Calculated properties

HSE predicts that the Ta-Sc pair (Ta_Zr–Sc_Zr) in monoclinic O₂Zr (charge -1, spin 1/2, about C1 symmetry, nucleus: O with 1 Ta at 2.17 Å and 3 Zr at 2.17 to 2.28 Å, 2.17 Å from the atom with the most spin) has a smallest-magnitude principal value of the ¹⁷O hyperfine tensor of 4.54 MHz, an oxygen-17 hyperfine interaction tensor eigenvalue with the middle absolute value of -4.94 MHz, an oxygen-17 hyperfine interaction tensor eigenvalue farthest from zero of 5.45 MHz and a core contribution to the ¹⁷O Fermi contact term of 1.23 MHz.

HSE gives an interstitial Pt atom in alpha-Al₂O₃ (charge +1, spin 1/2, about C1 symmetry, nucleus: O with 3 Al at 1.84 to 2.06 Å and 1 Pt at 2.05 Å, 2.05 Å from the atom with the most spin) a smallest-magnitude principal value of the ¹⁷O hyperfine tensor of -25.0 MHz, an oxygen-17 hyperfine interaction tensor eigenvalue with the middle absolute value of -25.2 MHz, an oxygen-17 hyperfine interaction tensor eigenvalue farthest from zero of -74.7 MHz and a core contribution to the ¹⁷O Fermi contact term of 12.8 MHz.